Calculated properties

an Al vacancy near the interface of SiO2 on the polar faces of Al0.25Ga0.75N, 5.9 Å into the Al0.25Ga0.75N from interface 1, the metal face, (0001), of Al0.25Ga0.75N against SiO2, at a site bonded to 4 N, Fermi level at the VBM of Al0.25Ga0.75N, against fcc Al | HISS (remark: one site in one model; not converged with the cell's size; an unsure charge correction; a hybrid's energy for a metal is a doubtful reference; not checked against measurements) | defect formation energy in charge state -2: 13.04 eV | defect formation energy in charge state -3: 15.67 eV
bare AlN(10-10), Ta atom (bonded to 5 Cl, and to 2 N of the surface) of intact adsorbed TaCl5, coverage 1.08 per nm² | r2SCAN ΔSCF on r2SCAN+rVV10 geometries (remark: its lab check passed, but had no case like this; partly dissociated, with a bond stretched by over 18%; its calibration, in a metal, may not carry over; at best metastable, as a reacted form is lower; less sure, as electrons probably drifted into a level that the hole pulls down; less sure for a transition metal in a compound) | binding energy E_b of the tantalum 4f7/2 level with respect to the vacuum level of the surface without adsorbates (calibrated to one measured line): 31.39 eV
hydroxylated m-HfO2(001) (7.6 μ-OH per nm²), band of the bend of OH bonded to three Hf (the higher in wavenumber of 2 such; one mode per cell) at the reacting site before the step O-H* + O-HfCl3* → (O)2HfCl2* + HCl (earlier: HfCl4 binds at O-H and loses Cl as HCl; one surface proton had also moved), 1.1 nm² cell | DFT-PBEsol (remark: not checked against measurements) | IR intensity per cell with the field normal to the surface: 24 km/mol
Ga adatom on Ag(111) | DFT-PBEsol (remark: the same calculation in r2SCAN+rVV10 missed its lab check on barriers) | minimum activation energy for surface diffusion by hopping: 0.063 eV
encounter complex in the gas-phase protolytic reaction of MoCl5 with CH3CH2OH yielding Mo(CH3CH2O)Cl4 and HCl, doublet | r2SCAN-D4//ωB97X-D3(BJ) (remark: not checked against measurements) | ΔH(298 K) relative to separated reactants: -71.1 kJ mol⁻¹
wet-etch step in which aqueous HF2⁻ breaks the Si-H bond in silicon native oxide (modeled as the cluster Si(OSiH3)2(SiH3)-H), 3 further explicit waters, etchant at 1 mol/L, associative path | r2SCAN-D4/SMD//B3LYP-D4 (remark: this method missed its lab check) | ΔG‡(TS1) vs. separated reactants (Si–F formation + H transfer, 25 °C): 48.9 kJ mol⁻¹ | ΔG of the adduct intermediate with respect to the separate reactants at 25 °C: 30.8 kJ mol⁻¹ | ΔG(separated reactants → TS2) for Si–H bond cleavage with transfer of H at 25 °C: 48.2 kJ mol⁻¹
cubic diamond (C), O_C-Mg_C associate, charge +2, spin 1, about C3v symmetry | DD-PBE0 on HSE06 geometries (remark: such values missed their lab check; not corrected for spin contamination) | electron spin dipole-dipole part of the fine-structure parameter D: 2164 MHz | magnitude of the transverse zero-field splitting from dipolar spin-spin coupling alone: 0.00 MHz
gaseous Si(SiMe3)Cl3, name: trichloro(trimethylsilyl)silane | binary-encounter-Bethe (BEB) theory on G0W0 levels//ωB97X-D3(BJ) (remark: this method missed its lab check) | peak total electron-impact ionisation cross-section: 26.1 Å²
reaction Rh(acac)(cod)* + O* → Rh(CH3C(O)CHC(CH2)O)(cod)* + OH* on Rh(111) precovered with 7.6 O per nm², 1.57 nm² cell, acac: acetylacetonate, cod: 1,5-cyclooctadiene | rev-vdW-DF2 (remark: this method missed its lab check on clean surfaces' barriers; the layer rearranges into a higher form than its reference, and a lower one may exist; the layer has a lower arrangement that the search missed; the search may have missed a lower arrangement of the layer) | activation energy E_a (reference: reactants adsorbed separately): 1.34 eV
α-quartz GeO2 (space group P3121), Y on Ge's site next to Y on Ge's site, charge -1, spin 1/2, about C1 symmetry, nucleus: Y with 6 O at 2.10 to 2.91 Å, part of the defect, 6.58 Å from the atom with the most spin | PBEsol on HSE06 geometries (remark: this charge is never the stable one) | net unpaired spin inside the atomic Voronoi polyhedron: 0.000 electrons
the reaction Co(EtCp)2* + O* → Co(cyclo[C(CHCH3)CHCHCHCH])(EtCp)* + OH* on Co(0001) | harmonic transition-state theory on RPBE//rev-vdW-DF2 (remark: an adsorbate's ring lies on the surface, and has nearly left its metal; no saddle, and the path may rise further) | log10 of the backward rate constant in site⁻¹ s⁻¹ at 300 °C and unit coverages: 11.9
(101)-oriented alpha-cristobalite SiO2 with 4.9 Q3 Si-OH surface sites per nm², band of the symmetric Si-N stretch of N bonded to two C and Si (mixed with the symmetric N-C stretch of CH3 bonded to N; one mode per cell) at the reacting site after the step O-SiMe3* + SiH(NMe2)3 → O-SiH(NMe2)2* + SiMe3(NMe2) (earlier: SiMe3(NMe2) binds at O-H and loses NMe2 as HNMe2), 1.6 nm² cell | r2SCAN+rVV10 (remark: such values missed their lab check in r2SCAN+rVV10; the product may have lower forms) | harmonic frequency: 620 cm⁻¹ | harmonic wavenumber after deuteration (H → D): 559 cm⁻¹
tetragonal SrTiO3 (space group I4/mcm), Mo on Ti's site, net spin 0 μB at charge +2 and 1 μB at charge +1 | DD-r2SCAN (remark: depends on the cell's size; may include a distortion of the host itself) | (+2/+1) defect level above the top of the valence band: 2.67 eV | (+2/+1) defect level below the bottom of the conduction band: 1.08 eV
Ag dissolved interstitially in a-SiCN:H with 21% H, charge 0, mean over cells | PBEsol on r2SCAN geometries (remark: not checked against measurements; the glass is a bond-switching model; charge or spin leaves the guest in some cells; the guest binds to a flaw of the glass in some cells; a lower path may be missing) | barrier for 10 Å migration out of its deepest site: 2.10 eV
gaseous InCl2(OSiH3), name: dichloro(siloxo)indium | binary-encounter-Bethe (BEB) theory on Hartree-Fock orbitals with an ωB97M-V threshold (remark: this method missed its lab check) | peak total electron-impact ionisation cross-section: 14.7 Å²
a bilayer of BiTeCl (Te-Bi-Cl from the bottom) on BiTeCl (Cl-Bi-Te from the bottom) sliding from AcB CaB to AcB AbC stacking, sites lettered from the bottom, anions in capitals | DFT (LDA) (remark: the same calculation in r2SCAN+rVV10 missed its lab check) | domain wall (DW) width (shear type, Frenkel-Kontorova estimate): 2.34 nm
additional Ar atom in a-Ti35Al15N50, in one cell, at the most stable site, with nearby atoms Ti 2.57, Ti 2.58, Ti 2.58, N 2.69, Al 2.71, N 2.72, N 2.83, N 2.83, N 2.85, Ti 3.01, Ti 3.06, Ti 3.16 Å away | DFT (r2SCAN) (remark: a most stable site has a host atom moved to another place, and a lower one may have been missed; a learned potential made the glass) | Ar vib. freq. (lowest of 3, fixed host): 176 cm⁻¹ | Ar vibrational frequency (host atoms fixed, middle of three modes): 238 cm⁻¹ | ν_max of the three Ar modes (host fixed): 267 cm⁻¹
wurtzite-type GaN with calcium substituted on 16.7% and silicon on 16.7% of the cation sites, (0001) film at -2% biaxial strain, one quasi-random Ga32Ca8Si8N48 cell, uniform polarization reversal through the layered hexagonal structure | DFT (r2SCAN) (remark: not checked against measurements) | ferroelectric switching energy barrier: 524.4 meV per formula unit | energy difference between the reversed and initial states at fixed dopant positions: -5.0 meV per formula unit | c-axis spontaneous polarization, half the polarization change on switching: 134.9 μC cm⁻²
amorphous oxide with a metal composition of In:Ga:Zn = 4:1:1, O atom (bonded to 2 In and 1 Zn; 3.52 Å from the defect) at interstitial H (charge -1; as H on metal; nearest metals Ga at 1.6 Å, In at 2.0 Å, In at 3.1 Å, In at 3.3 Å and In at 3.4 Å) | HSE06 on r2SCAN geometries (remark: such values missed their lab check; a learned potential made the glass; usually not the lowest form at this charge; includes a lasting rearrangement of the glass) | oxygen-17 quadrupolar coupling C_Q: 5.56 MHz
4H-SiC(0001) with one H per top Si atom, after an uptake of 6.1 HF nm⁻², reaction HF(g) → HF(surface, split or whole), 0.98 nm² cell | RPBE//r2SCAN+rVV10 (remark: r2SCAN+rVV10 missed its lab check on metals; a rebuilt layer, which a real surface needn't reach; on the hexagonally stacked one of this polytype's two terraces) | average ΔE of reaction over the coverage range from zero to the present coverage: -0.77 eV | interval-averaged reaction energy (coverage from 4.1/nm² to the current coverage): -0.95 eV
the gas-phase reaction HfCp2Cl2 + cyclo[CH2SiH2CH2SiH2] → Hf(CH2SiH2CH2SiH2(cyclo[CHCHCHCHCH]))CpCl2, second reactant: a molecular model of a carbosilane ring of two Si; surface modeled: a low-k organosilicate | PW6B95-D3(BJ)//ωB97X-D3(BJ) (remark: not checked against measurements) | ΔH_rxn at 298 K: 59.3 kJ mol⁻¹
sliding vdW homobilayer of GaSe (0° twist, initial stacking AbbA BccB, final stacking AbbA CaaC), under a vertical pressure of 1 GPa, sites lettered from the bottom, anions in capitals | optB86b-vdW (remark: not checked against measurements) | lattice constant a (taken from the isolated layer and kept fixed): 3.773 angstrom | change in the potential step ΔV = V(vacuum above) − V(vacuum below): 66.0 mV | switchable 2D polarization (half the absolute change in out-of-plane dipole moment per unit area): 0.292 pC/m | 2D stiffness coefficient C11 of a single layer: 73.6 N/m | 2D stiffness coefficient C12 of a single layer: 16.7 N/m
bare WC(0001), ending in W, ordered monolayer of the carboxylic acid C7H6O2 (R-COOH → RCOO* + ½ H2, R = phenyl), 4.55 molecules per nm², 2 per cell | rev-vdW-DF2 (remark: this kind of calculation missed its lab check) | d_SAM (top uncoated-surface atom to top adsorbate atom, excl. H): 6.9 angstrom
As segregated at the Σ5 (210)[001] symmetric tilt grain boundary in bcc Mo, one solute atom per 0.89 nm² | DFT-PBEsol (remark: the same calculation in r2SCAN missed its lab check) | solute segregation energy to the lowest-energy site from a substitutional site in bulk Mo (negative if bound): -1.44 eV